At the r2SCAN meta-GGA level, an In atom (bonded to 5 O and 1 H; to 5 O without the defect; 2.38 Å from the defect) at an O vacancy holding one H (charge -1; as H on metal; the missing O was bonded to 3 In; nearest metals In at 1.7 Å, In at 1.9 Å, In at 2.2 Å, In at 3.3 Å and In at 3.7 Å) in a-In2O3 (remark: such values missed their lab check, which had only other elements; a learned potential made the glass; the structure isn't a minimum in HSE06; it may ionize in a larger cell; metals trap two of the electrons, and in HSE06 such forms are almost never as stable as charge +1) shows a quadrupole coupling C_Q of ¹¹⁵In of 265 MHz and a field-gradient asymmetry η of 0.85. According to r2SCAN meta-GGA, an In atom (bonded to 6 O; 3.81 Å from the defect) at an O vacancy (charge +2; the missing O was bonded to 2 In, 1 Ga and 1 Zn; nearest metals In at 2.0 Å, Ga at 2.1 Å, In at 2.6 Å, Zn at 2.8 Å and Zn at 3.2 Å) in amorphous 3:1:2 indium-gallium-zinc oxide (remark: such values missed their lab check, which had only other elements; a learned potential made the glass; includes a lasting rearrangement of the glass; the sign means little, as η is near 1) has a quadrupole coupling C_Q of ¹¹⁵In of 159 MHz and a field-gradient asymmetry η of 0.94. According to LAK on r2SCAN geometries, an In atom (bonded to 6 O; 3.12 Å from the defect) at interstitial H (charge +1; as a hydroxyl; nearest metals In at 2.4 Å, In at 2.6 Å, Ga at 3.0 Å, In at 3.1 Å and In at 3.3 Å) in amorphous 3:2:1 indium-gallium-zinc oxide (remark: such values missed their lab check, which had only other elements; a learned potential made the glass) has a quadrupole coupling C_Q of ¹¹⁵In of 152 MHz. At the r2SCAN meta-GGA level, an In atom (bonded to 5 O; 3.04 Å from the defect) at interstitial H (charge +1; as a hydroxyl; nearest metals In at 2.6 Å, Ga at 2.7 Å, In at 2.7 Å, In at 2.8 Å and In at 2.8 Å) in amorphous In-Ga-Zn oxide (In:Ga:Zn = 3:1:1) (remark: such values missed their lab check, which had only other elements; a learned potential made the glass) shows a quadrupole coupling C_Q of ¹¹⁵In of 170 MHz and a field-gradient asymmetry η of 0.49.